Calculated properties

r2SCAN predicts that LuNbS4 in C2/c, #15 has a calculated direct band gap of 0.692 eV.
r2SCAN+D3(BJ) predicts that CuNCO in P21/m, #11 (biaxially strained by +0.75% in the (001) plane) (remark: doubtful) has an electron effective mass of 1.77 m0.
SevenNet-0 (machine-learned potential) gives Ta7Mo in P4/mmm, #123 (biaxially strained by +1% in the (001) plane) a mean atomic volume of 18.0 Å^3/atom.
HSE06 predicts that NaCdI3 in R-3, #148 (biaxially strained by -1% in the (0001) plane) has a calculated direct band gap of 3.421 eV.
MACE-MPA-0 (machine-learned potential) gives TiTaNbMo6 in P312, #149 (biaxially strained by +1.5% in the (0001) plane) a strain energy per atom of 7.008 meV atom⁻¹ and an average in-plane stress (tensile positive) of 4.604 GPa.
LDA predicts that ZnRhSi2 in P4/nmm (+1.5% uniaxial strain along [010]) has a density of electronic states g(E) within roughly 0.2 eV on either side of the Fermi level of 0.293 states/eV per atom, a strain energy per atom of 1.287 meV atom⁻¹ and a uniaxial tensile stress (negative in compression) of 1.711 GPa.
SevenNet-0 (machine-learned potential) gives Sn2SiGe2 in R3m, #160 an incompressibility of 44 GPa.
PET-OMat-S+D3(BJ) (machine-learned potential) predicts that HfSn3S8 in P3m1, #156 has a mean atomic volume of 22.5 Å^3/atom.
HSE06 gives La3TiAl2O9 in P-3m1, #164 (under 12 GPa) a magnetic moment of 0.07 Bohr magnetons per atom.
MACE-MPA-0 (machine-learned potential) gives Cu3AsSe4 in I-42m (+3.6% shear strain between [100] and [001]) a strain energy per atom of 1.788 meV atom⁻¹ and a shear stress τ of 0.712 GPa.
HSEsol gives YRu3AlP in P-6m2, #187 a calculated electronic band gap of 0.00 eV.
LDA gives In5AlSb6 in Pm (remark: doubtful: it includes the strain energy of another functional's geometry) an E_form of -0.09 eV atom⁻¹.
PBEsol predicts that LaCoAl4 in Cmcm, #63 has a density of electronic states g(E) within roughly 0.4 eV on either side of the Fermi level of 0.461 states/eV per atom.
PBEsol gives V2CrMn in P4/mmm, #123 a C13 of 135.4 GPa, a C33 of 489.0 GPa, a C44 of 80.45 GPa, a ν_VRH of 0.309, an aggregate compressional wave velocity V_P of 7.336 km/s and a transverse wave speed c_T in a polycrystalline solid of 3.855 km/s.
PBEsol gives In6Ga2N in Fm-3m (remark: doubtful) a density of electronic states g(E) within roughly 0.2 eV on either side of the Fermi level of 0.302 states/eV per atom.
OFR2 gives MnAg2Sn in Fm-3m, #225 (lattice fixed to that of MnPd2Sn) a density of electronic states g(E) within roughly 0.2 eV on either side of the Fermi level of 0.314 states/eV per atom, a mean carrier speed at the Fermi energy of 7.638 10⁵ m/s, a spin polarization near E_F of -31.31 % and a maximum atom-resolved spin moment of 3.833 μ_B.
PBEsol+DMFT predicts that Fe2AsO in Imma has a highest long-lived on-site d-electron moment in the paramagnetic (PM) phase of 2.291 μ_B and a highest instantaneous on-site magnetic moment of the d electrons of 2.651 μ_B.
r2SCAN gives GeSi5 in C222 (-1.5% biaxial strain in the (001) plane) a hole effective mass (harmonic mean over directions) of 0.201 m0, a strain energy per atom of 5.349 meV atom⁻¹ and an average in-plane stress (tensile positive) of -2.809 GPa.
PBEsol gives Cu6SiGe in Pmm2, #25 (ε_[100] = -2%, uniaxial) an optical reflectivity at a wavelength of 589 nm of 52.40 %, a n(589 nm) of 3.037, an optical constant k at λ = 589 nm of 3.037, a n(193 nm) of 1.399 and an optical constant k at λ = 193 nm of 2.081.
Measurements on unstrained RhSn2 (C16, I4/mcm) find a band gap of 0 eV (a metal, no gap). PBEsol gives RhSn2 in I4/mcm, #140 (biaxially strained by -1% in the (001) plane) a calculated electronic band gap of 0.00 eV.
HSE06 predicts that Sc3PtGaAl2SnGe in Ima2, #46 has an E_form of -0.87 eV atom⁻¹.
PBEsol gives Be4CdTe5 in P3m1 a mean atomic volume of 24.3 Å^3/atom.
PBEsol predicts that Hg4SSe3 in Pmm2 has a Voigt–Reuss–Hill shear modulus of 14.45 GPa, a Hill-averaged Young's modulus of 39.77 GPa, a ν_VRH of 0.376, an aggregate compressional wave velocity V_P of 3.021 km/s, a transverse wave speed c_T in a polycrystalline solid of 1.347 km/s and a Debye temperature from elastic constants of 149.2 K.
PBEsol gives Bi3SbV4O16 in P2, #3 (biaxially strained by -1.6% in the (100) plane) (remark: doubtful) an electron effective mass of 1.38 m0.